Computed values

According to DFT (PBEsol), tetragonal CsK2Au3 (P4/mmm) has a B0 of 18 GPa.
At the hybrid DFT (HSE06) level, rhombohedral Ag5Pb (R32) shows an electronic DOS in a window of about ±0.2 eV centered on the Fermi energy of 0.253 states/eV per atom.
At the DFT (PBEsol) level, monoclinic InGaAlVAs4 (Pm) (uniaxial strain ∥ [100]: +2.4%) shows a largest atomic spin magnetic moment of 1.778 μ_B, a strain-induced change in total energy of 2.879 meV per atom and a uniaxial normal stress (compression negative) of 1.662 GPa.
At the PET-OMAD-S (machine-learned potential) level, rhombohedral Ca2Rh3P (R-3m) shows a ΔHf of -0.74 eV/atom.
According to DFT (PBEsol), Zr4N3 (I4/mmm) has an electron-phonon resistivity at 300 K of 32.6 μΩ cm.
According to PBE0+SOC, monoclinic SrBi2O4 (C2/m) has a calculated direct band gap of 4.361 eV.
At the r2SCAN+rVV10 level, monoclinic SrPbBr4 (P2/m) shows a cell volume per atom of 35.9 Å³ per atom.
According to PET-OMat-S (machine-learned potential), tetragonal BaEu4Sc (P4/mmm) has a B0 of 14 GPa.
According to r2SCAN+D3(BJ), monoclinic ordered InSe0.25S0.75 (Cm) (biaxially strained by -0.5% in the (100) plane) has a cell volume per atom of 27.2 Å³ per atom.
According to DFT (r2SCAN), tetragonal SrAgIn2Ge (I4mm) has a lowest zone-center optical phonon frequency (negative if imaginary) of 63.92 1/cm.
According to BLYP, trigonal Mg2Y2LuIn (P-3m1) (biaxially strained by +0.75% in the (0001) plane) has a calculated band gap of 0.00 eV.
According to DFT (LDA), CBiO3 (R-3m) has a ΔHf of -1.39 eV/atom.